DFT (PBEsol) gives BeCd3SeTe3 in R3m, #160 a computed lowest direct band-gap energy E_dir of 0.556 eV.

r2SCAN+rVV10 gives Mg2PbGePAs3 in P1 a computed lowest direct band-gap energy E_dir of 0.822 eV.

hybrid DFT (HSE06) predicts that cubic scandium trifluoride has a computed lowest direct band-gap energy E_dir of 9.294 eV.

evGW@r2SCAN gives calcium peroxide in C2/c, #15 (biaxial ε_∥ = -3%, (001) plane) a computed lowest direct band-gap energy E_dir of 7.394 eV.

PBE0 predicts that Ca3Mg2Cu2As4 in P-3m1, #164 has a computed lowest direct band-gap energy E_dir of 2.138 eV.

WC predicts that Ga2CO in I-42d, #122 (cell parameters taken from Al2CO) has a computed lowest direct band-gap energy E_dir of 2.107 eV.

DSH predicts that InGaSTe in Pm, #6 (+2% biaxial strain in (001), no Poisson relaxation) has a computed lowest direct band-gap energy E_dir of 1.793 eV.

MS0 gives HfTiN2O in I4mm, #107 a computed lowest direct band-gap energy E_dir of 1.857 eV.